Calculated properties

Q: What does r2SCAN+D4 give for C₄Br₂F₆Te (C2/c) (remark: doubtful)?
A: The mean electron effective mass is 3.50 m_e.